Simulation summary

| compound | system | theory | remark | result |
|---|---|---|---|---|
| amorphous In-Ga-Zn oxide (In:Ga:Zn = 10:1:1) | O atom (neighbours Ga at 1.88 Å (which has 5 O), Zn at 1.93 Å (4 O), In at 2.13 Å (5 O); 1.88 Å from the defect) at an O vacancy (charge +2; the missing O was bonded to 2 In and 1 Zn; nearest metals Zn at 2.2 Å, In at 2.3 Å, In at 2.9 Å, Ga at 3.0 Å and In at 3.6 Å) | HSE06 ΔSCF on r2SCAN geometries | not checked against measurements; a learned potential made the glass; without the cell's charged background, about 0.2 eV higher per unit of positive charge | XPS chemical shift ΔEb of the O 1s level relative to its mean in the defect-free film 0.35 eV |
| amorphous In-Ga-Zn-O (In:Ga:Zn = 2:3:1) | O atom (neighbours Ga at 1.92 Å (which has 4 O), Ga at 2.15 Å (5 O), In at 2.17 Å (5 O), In at 2.26 Å (6 O)), sample 7, generated by quenching, no defect introduced | HSE06 ΔSCF on r2SCAN geometries | not checked against measurements; a learned potential made the glass | XPS chemical shift ΔEb of the O 1s level relative to its mean in the defect-free film 0.44 eV |
| amorphous In-Ga-Zn-O (In:Ga:Zn = 2:1:2) | O atom (of a hydroxyl; neighbours Ga at 1.99 Å (which has 4 O), In at 2.25 Å (5 O), In at 2.30 Å (6 O); H at 1.025 Å; 1.02 Å from the defect) at interstitial H (charge -1; as a hydroxyl; nearest metals In at 2.6 Å, In at 2.7 Å, Ga at 2.7 Å, In at 2.8 Å and In at 3.0 Å) | LAK ΔSCF on r2SCAN geometries | a learned potential made the glass; it may ionize in a larger cell; metals trap two of the electrons, and in HSE06 such forms are almost never as stable as charge +1; includes a lasting rearrangement of the glass; without the cell's charged background, about 0.2 eV higher per unit of positive charge | XPS chemical shift ΔEb of the O 1s level relative to its mean in the defect-free film 1.31 eV |
| amorphous Ga-Zn-O with Ga:Zn = 1:1 | O atom (neighbours Zn at 1.91 Å (which has 4 O), Zn at 1.95 Å (3 O), Zn at 2.04 Å (4 O), Zn at 2.07 Å (4 O); 2.75 Å from the defect) at an O vacancy with one H 2.2 Å away (charge -1; as H on metal; the missing O was bonded to 2 Ga and 2 Zn; the metals nearest to the vacant site are Ga at 1.4 Å, Ga at 1.6 Å, Zn at 2.1 Å, Zn at 2.6 Å and Zn at 2.7 Å) | LAK ΔSCF on r2SCAN geometries | not checked against measurements; a learned potential made the glass; metals trap two of the electrons; without the cell's charged background, about 0.2 eV higher per unit of positive charge | XPS chemical shift ΔEb of the O 1s level relative to its mean in the defect-free film -0.77 eV |
| La₂O₃(0001) (hexagonal phase, clean surface) | O atom (in CHO2; bonded to C, and to La of the surface; accepting an H bond from O) of reacted HCOOH (split into CHO2 (on La) and H (on O)), 0.83 nm⁻² coverage | PBEsol ΔSCF on r2SCAN+rVV10 geometries | its lab check passed, but had no case like this; the substrate's O line converged slowly; other products may be lower; a little less sure, as it converged slowly | ΔBE(O 1s) vs. the substrate peak 3.03 eV |
| amorphous Ga-Zn oxide (Ga:Zn = 1:2) | O atom (neighbours Zn at 1.91 Å (which has 4 O), Zn at 1.94 Å (4 O), Zn at 1.96 Å (4 O), Ga at 2.05 Å (4 O)), defect-free, quenched sample 7 | HSE06 ΔSCF on r2SCAN geometries | not checked against measurements; a learned potential made the glass | XPS chemical shift ΔEb of the O 1s level relative to its mean in the defect-free film 0.31 eV |
| SiO2 on Si(111) (model 2) | O atom (bonded to 3 Si at 1.75 to 1.89 Å; 1.8 Å from the defect's centre; 1.4 Å into the amorphous SiO2 from the interface) at a Si dangling bond (backed by three O) (charge +1; 1.0 Å into the amorphous SiO2 from the interface) in a stack | HSE06 ΔSCF | atoms' shifts narrowly missed their lab check; one small model of the interface | O 1s binding energy shift with respect to the same atom without the defect 2.44 eV |
| α-cristobalite SiO₂(101) slab carrying 4.9 NH₂ per nm² of surface | O atom (in CHO; bonded to C, and to Si of the surface) of reacted CO (turned into CH2NO (with NH2 from the slab, on Si)), 0.61 nm⁻² coverage | HSE06 ΔSCF on r2SCAN+rVV10 geometries | not checked against measurements; one of several forms of this termination; the surface is metastable, as it has a lower form; other products may be lower | O 1s XPS chemical shift referenced to the O atom bonded to C in the free CO molecule -5.21 eV |
| amorphous InGaZnO4 of low density (5.24 g/cm³) | O atom (neighbours Zn at 1.96 Å (which has 4 O), In at 2.09 Å (4 O), In at 2.15 Å (5 O), Zn at 2.26 Å (4 O); 3.34 Å from the defect) at an O vacancy holding two H (charge 0; as two H on metals; the missing O was bonded to 1 In, 1 Ga and 1 Zn; nearest metals Ga at 1.7 Å, Zn at 2.0 Å, In at 2.6 Å, Zn at 3.0 Å and In at 3.6 Å) | LAK ΔSCF on r2SCAN geometries | not checked against measurements; a learned potential made the glass; includes a lasting rearrangement of the glass | XPS chemical shift ΔEb of the O 1s level relative to its mean in the defect-free film 0.32 eV |
| amorphous HfO₂ film on amorphous InGa₃Zn₂O₈ | O atom (bonded to 1 Zn at 2.02 Å, 1 Ga at 2.13 Å and 2 In at 2.14 to 2.25 Å; 5.0 Å from the defect's centre; 2.4 Å into the amorphous InGa3Zn2O8 from the interface) at an O vacancy (charge 0; 2.0 Å into the amorphous HfO2 from the interface) in a stack | HSE06 ΔSCF | atoms' shifts narrowly missed their lab check; one small model of the interface; this charge may be bound only by the small cell | ΔBE(O 1s) vs. the interior mean of defect-free amorphous InGa₃Zn₂O₈ -0.88 eV |
| amorphous HfO₂ film on amorphous InGaZn₄O₇ | O atom (bonded to 1 Ga at 1.88 Å, 2 Zn at 1.97 to 2.02 Å and 1 Hf at 2.30 Å; 2.6 Å from the defect's centre; 0.8 Å into the amorphous InGaZn4O7 from the interface) at an O vacancy with added F (charge +1; 1.8 Å into the amorphous HfO2 from the interface) in a stack | PBEsol ΔSCF on HSE06 geometries | atoms' shifts narrowly missed their lab check; one small model of the interface | ΔBE(O 1s) vs. the interior mean of defect-free amorphous InGaZn₄O₇ 0.59 eV; ΔE_init(O 1s) relative to the mean binding energy inside defect-free a-InGaZn₄O₇ 0.32 eV; screening contribution to the O 1s binding-energy shift with respect to the average inside the a-InGaZn₄O₇ without the defect 0.27 eV |
| amorphous La2O3 on amorphous HfO2 | O atom (bonded to 3 La at 2.26 to 2.37 Å; 3.8 Å from the defect's centre; 6.2 Å into the amorphous La2O3 from the interface) at an O vacancy (charge +1; spin moment 1 μB; 3.5 Å into the amorphous La2O3 from the interface) in a stack | HSE06 ΔSCF | atoms' shifts narrowly missed their lab check; one small model of the interface; the mean of any spin-split line | ΔBE(O 1s) vs. the interior mean of defect-free amorphous La₂O₃ -0.17 eV |
| amorphous In-Ga-O with In:Ga = 3:1 | O atom (neighbours In at 2.10 Å (which has 5 O), In at 2.13 Å (6 O), In at 2.14 Å (5 O); 2.3 Å from the defect) at interstitial H (charge -1; as H on metal; nearest metals Ga at 1.6 Å, In at 2.3 Å, In at 3.0 Å, Ga at 3.4 Å and In at 3.5 Å) | r2SCAN ΔSCF | not checked against measurements; a learned potential made the glass; usually not the lowest form at this charge; includes a lasting rearrangement of the glass; without the cell's charged background, about 0.2 eV higher per unit of positive charge | XPS chemical shift ΔEb of the O 1s level relative to its mean in the defect-free film -1.00 eV |
| amorphous In-Ga-Zn-O (In:Ga:Zn = 1:3:6) | O atom (neighbours Ga at 1.96 Å (which has 4 O), Ga at 1.98 Å (4 O), Zn at 1.98 Å (4 O), Zn at 2.24 Å (4 O); 2.81 Å from the defect) at an O vacancy (charge +2; the missing O was bonded to 2 Ga and 2 Zn; nearest metals Zn at 2.1 Å, Ga at 2.5 Å, Zn at 2.5 Å, Ga at 3.3 Å and Ga at 3.3 Å) | HSE06 ΔSCF on r2SCAN geometries | not checked against measurements; a learned potential made the glass; includes a lasting rearrangement of the glass; without the cell's charged background, about 0.2 eV higher per unit of positive charge | XPS chemical shift ΔEb of the O 1s level relative to its mean in the defect-free film 0.86 eV |
| Si0.5Ge0.5(100)-(2×1), with one Cl on each dimer atom | O atom (bonded to Si and Ge of the surface) of reacted RuO4 (split into O2Ru (on Ge and Si), O (on Ge and Si) and O (on Si)), coverage 0.82 per nm² | PBEsol ΔSCF on r2SCAN+rVV10 geometries | not checked against measurements; one random arrangement of the alloy; other products may be lower | O 1s XPS chemical shift referenced to the O atom bonded to Ru in the free RuO₄ molecule -2.87 eV |
| fluorite CeO₂ | pair made of a missing oxygen atom and a scandium-for-cerium substitution (v_O–Sc_Ce), charge +1, atom: O with 4 Ce at 2.32 to 2.38 Å, 4.5 Å from the defect | r2SCAN ΔSCF | such values missed their lab check | EB(O 1s) − EB(O 1s, perfect crystal) 0.21 eV; initial-state contribution to the O 1s core-level shift relative to the perfect crystal 0.19 eV; core-hole screening component of the oxygen 1s XPS chemical shift vs. the defect-free crystal 0.02 eV |
| amorphous In-Ga-Zn-O (In:Ga:Zn = 2:1:1) | O atom (neighbours Zn at 1.93 Å (which has 4 O), In at 2.09 Å (6 O), In at 2.13 Å (5 O); 2.51 Å from the defect) at an O vacancy with one H 2.6 Å away (charge -1; as H on metal; the missing O was bonded to 2 In and 2 Zn; the metals nearest to the vacant site are Zn at 1.6 Å, In at 1.9 Å, In at 2.1 Å, Zn at 2.5 Å and Zn at 3.5 Å) | LAK ΔSCF on r2SCAN geometries | not checked against measurements; a learned potential made the glass; metals trap two of the electrons, and in HSE06 such forms are almost never as stable as charge +1; without the cell's charged background, about 0.2 eV higher per unit of positive charge | XPS chemical shift ΔEb of the O 1s level relative to its mean in the defect-free film -0.65 eV |
| monoclinic HfO₂ | pair made of the copper interstitial and a silicon-for-hafnium substitution (Cuᵢ–Si_Hf), charge +3, atom: O with 1 Cu at 1.82 Å, 1 Si at 1.86 Å and 2 Hf at 2.43 to 2.52 Å, 1.8 Å from the defect | HSE06 ΔSCF on r2SCAN geometries | such values missed their lab check | O 1s core-level shift relative to the same site in the perfect crystal 1.91 eV; O 1s core-level shift with respect to the site-averaged pristine bulk value 1.65 eV |
| amorphous HfO₂ film on amorphous In₃GaZn₂O₈ | O atom (bonded to 1 Ga at 1.87 Å and 2 In at 2.07 to 2.22 Å; 3.4 Å from the defect's centre; 3.1 Å into the amorphous In3GaZn2O8 from the interface) at an O vacancy with added 2 H (charge +2; 1.3 Å into the amorphous In3GaZn2O8 from the interface) in a stack | r2SCAN ΔSCF on HSE06 geometries | atoms' shifts narrowly missed their lab check; one small model of the interface | ΔBE(O 1s) vs. the interior mean of defect-free amorphous In₃GaZn₂O₈ 0.22 eV |
| SiO₂ (nitrided) on SiC (4H polytype, polar planes) | O atom (bonded to 2 Si at 1.59 to 1.61 Å with an angle of 138°; 4.2 Å from the defect's centre; 3.0 Å into the amorphous SiO2 from the interface at the Si face (0001) of 4H-SiC) at interstitial H (charge +1; 1.4 Å into the amorphous SiO2 from the interface at the Si face (0001) of 4H-SiC) in a stack | HSE06 ΔSCF | atoms' shifts narrowly missed their lab check; one small model of the interface | O 1s binding energy shift with respect to the same atom without the defect 0.41 eV |
| SiO2 on Si0.75Ge0.25(110) strained to Si | O atom (bonded to 1 B at 1.36 Å and 1 Si at 1.63 Å with an angle of 141°; bonded to the added B; 1.7 Å into the amorphous SiO2 from the interface) at a Si dangling bond (backed by two O and one Si) with B in place of the Si (charge 0; 1.1 Å into the amorphous SiO2 from the interface) in a stack | HSE06 ΔSCF | atoms' shifts narrowly missed their lab check; one small model of the interface | O 1s binding energy shift with respect to the same atom without the defect 0.36 eV |
| β-Ga₂O₃(2̄01) capped with amorphous Al₂O₃ | O atom (bonded to 3 Al at 1.74 to 1.90 Å; 2.6 Å from the defect's centre; 4.7 Å into the amorphous Al2O3 from the other interface) at an O vacancy (charge +2; 5.4 Å into the amorphous Al2O3 from the interface) in a stack | HSE06 ΔSCF | atoms' shifts narrowly missed their lab check; one small model of the interface; the glass has partly ordered; includes a wider rearrangement of the stack; atoms move off their sites | O 1s binding energy shift with respect to the same atom without the defect 0.70 eV |
| amorphous In-Ga-O with In:Ga = 1:5 | O atom (neighbours Ga at 1.86 Å (which has 4 O), Ga at 1.87 Å (5 O), Ga at 2.09 Å (5 O)), sample 3, generated by quenching, no defect introduced | LAK ΔSCF on r2SCAN geometries | not checked against measurements; a learned potential made the glass | XPS chemical shift ΔEb of the O 1s level relative to its mean in the defect-free film -0.10 eV |
| Ga₂O₃ with an amorphous structure | O atom (of a hydroxyl; neighbours Ga at 1.92 Å (which has 5 O), Ga at 1.96 Å (3 O); H at 0.976 Å; 0.98 Å from the defect) at interstitial H (charge -1; as a hydroxyl; nearest metals Ga at 2.4 Å, Ga at 2.5 Å, Ga at 2.7 Å, Ga at 2.9 Å and Ga at 3.2 Å) | HSE06 ΔSCF on r2SCAN geometries | a learned potential made the glass; metals trap two of the electrons; includes a lasting rearrangement of the glass; without the cell's charged background, about 0.2 eV higher per unit of positive charge | XPS chemical shift ΔEb of the O 1s level relative to its mean in the defect-free film 1.06 eV |